Simulation summary

We ran HISS on Nb on Hf's site next to a vacancy of O in monoclinic HfO2 (P21/c) (on the O site with 4 Hf neighbours at a mean 2.20 Å, net spin 1 μB at charge 0 and 2 μB at charge -1) (remark: such barriers missed their lab check, and real ones can be far lower) and found that its Eb,n (classical, CC diagram, q = 0 before capture) is 0.10 eV and its Marcus barrier for electron capture in charge state 0 is 0.09 eV.

When N on O's site next to a vacancy of O in alpha-Al2O3 (R-3c) (charge +2, spin 1/2, about C1 symmetry, nucleus: Al with 4 O at 1.75 to 1.96 Å and 1 N at 1.86 Å, 1.86 Å from the atom with the most spin) is calculated with PBEsol on HSE06 geometries, the atomic spin population (Voronoi partitioning) is -0.004 electrons.

We ran DFT-r2SCAN on an O atom (bonded to 3 In and 1 Zn; 2.78 Å from the defect) at interstitial H (charge -1; as a hydroxyl; nearest metals Ga at 2.5 Å, Zn at 2.7 Å, In at 2.7 Å, Zn at 3.1 Å and In at 3.2 Å) in amorphous indium gallium zinc oxide with an atomic ratio of In:Ga:Zn = 4:1:1 (remark: such values missed their lab check; a learned potential made the glass; it may ionize in a larger cell; metals trap two of the electrons, and in HSE06 such forms are almost never as stable as charge +1) and found that its ¹⁷O NMR quadrupolar coupling parameter C_Q is 3.88 MHz and its ηQ is 0.43.

When an isolated ZnO(11-20) slab of 10 cation planes built from the P6_3mc wurtzite phase (at +2% biaxial strain, bare) is calculated with r2SCAN on r2SCAN+rVV10 geometries (remark: not checked against measurements), the surface energy per unit area (mean of both faces, relative to the equally strained crystal) is 1.09 J/m^2, the energy relative to the bulk wurtzite (P63mc) phase without strain is 214.4 meV per cation, the energy of the equally strained crystal that it was cut from relative to the bulk wurtzite (P63mc) phase without strain is 8.4 meV per cation and the unsigned vacuum potential jump ΔV_vac between opposite faces is 0.01 eV.

We ran DFT-PBEsol on the band of the scissor of CH2 bonded to C and N (mixed with the antisymmetric deformation of CH3 bonded to C; antisymmetric deformation of CH3 bonded to N; 2 modes per cell) at the reacting site after the step Si-H* + Hf(NEtMe)4 → Si-Hf(NEtMe)3* + HNEtMe on Si(100)-(2×1):H with one H bonded to each Si of every dimer (1.2 nm² cell) (remark: not checked against measurements; the product may have lower forms; rough, from few k-points) and found that its infrared intensity per cell, sum of the two in-plane polarizations is 9.2 km/mol.

We ran ωB97M-V/SMD//B3LYP-D4 on the aqueous etch step in which H2O, aided by H3PO4, breaks the Si-N bond of SiH-NH at one corner of the silicon nitride model cage Si4(NH)6 with H on the other corners (3 further explicit waters, etchant at 1 mol/L, associative path) (remark: this method missed its lab check; the change with temperature is unreliable; rough, as its top isn't a saddle; ωB97M-V's Si-N barriers are far below those from measured etch rates) and found that its ΔG‡ at 80 °C (maximum rise in G from the reactants or any prior minimum) is 21.7 kJ/mol, its log10 of the Eyring rate constant per bond (s⁻¹) at 80 °C and 1 M etchant is 9.7, its ΔG‡ at 160 °C (maximum rise in G from the reactants or any prior minimum) is 35.9 kJ/mol and its log10 of the Eyring rate constant per bond (s⁻¹) at 160 °C and 1 M etchant is 8.6.

We ran rev-vdW-DF2 on SiF2I adsorbed on the Ni/Si termination of NiSi(111) (remark: this method missed its lab check) and found that its formation energy ΔEf with respect to gaseous HF, SiH4, HI and H2 is -4.35 eV.

We ran LAK on r2SCAN geometries on an O atom (bonded to 1 In, 1 Ga and 1 Zn; 3.53 Å from the defect) at an O vacancy (charge 0; the missing O was bonded to 1 Ga and 2 Zn; nearest metals Zn at 1.8 Å, Zn at 2.4 Å, Ga at 3.5 Å, Zn at 3.6 Å and Zn at 3.6 Å) in amorphous InGaZnO4 (remark: such values missed their lab check; a learned potential made the glass; it may ionize in a larger cell; includes a lasting rearrangement of the glass) and found that its ¹⁷O NMR quadrupolar coupling parameter C_Q is 4.61 MHz.